crystal & space group & system & functional & atomic volume [Å³ per atom] \\
\hline
Mn2NiPdAl4 & Pmmm & 1 + 1 superlattice & LDA & 12 \\
Co3Ni3Cu2 & Pmm2 & 1 + 1 superlattice & EAM (force field) & 11 \\
Ca2 Cu3 Ga1 & R-3m, No. 166 & - & PET-OMat-S (machine-learned potential) & 18 \\
TaNbRu2Co2Al2 & P-4m2 & 1 + 1 superlattice & GGA-PBEsol & 14 \\